Calculated properties

| Compound | Case | Theory | Remark | Energy of the conduction valley at K relative to the valley between Γ and K (undoped host) [eV] | Change on doping in the energy of the conduction valley at K relative to the valley between Γ and K [eV] |
|---|---|---|---|---|---|
| 2H-stacked MoS2 (P63/mmc) in which silicon substitutes for 2.08% of the sulfur atoms (impurity density 7.7×10²⁰ cm⁻³) | bulk layered material, ordered neutral dopants, lattice constants fixed at pristine r2SCAN+rVV10 values, SOC neglected | TASK on r²SCAN+rVV10 geometries | not checked against measurements | -0.072 | 0.038 |